## monoclinic Na2SnSe3 (sodium tin selenide) (space group No. 9), (11-1)-oriented surface
r²SCAN+rVV10 results
surface energy σ: 0.37 J m-2

## trigonal Pt3P2S8 (space group No. 164), (0001)-oriented surface
r²SCAN+rVV10 results
surface energy σ: 0.19 J m-2

## orthorhombic AgMg2AlS4 (silver magnesium aluminum sulfide) (space group No. 31), (230)-oriented surface
r²SCAN+rVV10 results
surface energy σ: 0.66 J m-2

## tetragonal Ni5SiB (space group No. 123), (113)-oriented surface
r2SCAN meta-GGA results
surface energy σ: 2.43 J m-2